Calculated properties

[r2SCAN+rVV10] (0001)-oriented beta-Si3N4 with surface concentrations of 6.0 NH2/nm2 and 6.0 NH/nm2, reaction N-H* + LaCp3 → N-La(C5H5)2* + CpH (first ligand exchange), computational cell spanning 1.50 nm^2: final length of the La-N bond formed in the reaction = 2.47 angstrom